| compound | case | theory | effective coordination number of O | mean O bond length [Å] |
|---|---|---|---|---|
| nonpolar orthorhombic Pbcn polymorph of HfO<sub>2</sub> at cation fractions of 6.25% Ba and 6.25% W | zero stress, one Hf<sub>28</sub>Ba<sub>2</sub>W<sub>2</sub>O<sub>64</sub> special quasirandom structure (SQS) | r2SCAN+rVV10 | 2.7 | 2.067 |
| antipolar orthorhombic (Pbca) ZrO2 with Al on 3.12% of the cation sites and V on 3.12% of the cation sites | stress-free, one quasi-random Zr30AlVO64 cell | r2SCAN+rVV10 | 3.4 | 2.126 |
| polar orthorhombic (Pca21) HfO2 with Mg on 3.12% of the cation sites and W on 3.12% of the cation sites | stress-free, one quasi-random Hf30MgWO64 cell | r2SCAN+rVV10 | 3.4 | 2.119 |
| wurtzite Zn0.67Mg0.33O with Si on 2.08% of the cation sites and compensating vacancies on 2.08% of the cation sites | stress-free, one quasi-random Zn30Mg16SiO48 cell | r2SCAN+rVV10 | 3.8 | 1.944 |